Simulation summary

Mn₂YAs₂ [P3̄m1]
functional: r²SCAN
ΔE$_f$: -0.94 eV atom⁻¹

Ni₂TmGe [Pnma]
functional: r²SCAN
ΔE$_f$: -0.65 eV atom⁻¹

SrV2P2 [I4/mmm]
functional: PBE
ΔE$_f$: -0.87 eV atom⁻¹

O3-NaScO$_2$, no spin
functional: r²SCAN
ΔE$_f$: -3.11 eV atom⁻¹

Ba3MnNbO7 [I4mm]
functional: r²SCAN+U
ΔE$_f$: -2.97 eV atom⁻¹

Cs3MnS4 [C2/c]
functional: r²SCAN+rVV10
ΔE$_f$: -1.10 eV atom⁻¹

iridarsenite (iridium diarsenide), no spin
functional: r²SCAN
ΔE$_f$: -0.56 eV atom⁻¹

Ca$_2$MnTiO$_6$ [P2$_1$/c]
functional: r²SCAN+U
ΔE$_f$: -3.01 eV atom⁻¹

MgTi$_4$Pd$_4$Al [P4/mmm]
functional: r²SCAN
ΔE$_f$: -0.61 eV atom⁻¹

BaPbI4 [R-3m]
functional: vdW-DF-cx
ΔE$_f$: -1.16 eV atom⁻¹

LaAlF$_6$ [Fm$\bar{3}$m]
functional: r²SCAN
ΔE$_f$: -4.10 eV atom⁻¹

half-Heusler TaCoSn [F$\bar{4}$3m]
functional: r²SCAN
ΔE$_f$: -0.25 eV atom⁻¹

Cs2NiO3 [Cmcm]
functional: r²SCAN
ΔE$_f$: -1.21 eV atom⁻¹

Ti$_4$Rh [I4/mmm]
functional: PBE
ΔE$_f$: -0.33 eV atom⁻¹

VO [C2/m]
functional: r²SCAN+U
ΔE$_f$: -2.09 eV atom⁻¹
experiment: VO (Fm-3m): formation enthalpy -432 kJ/mol (298 K)

BeCrCl$_4$ [P4$_2$/mcm]
functional: r²SCAN+U
ΔE$_f$: -1.45 eV atom⁻¹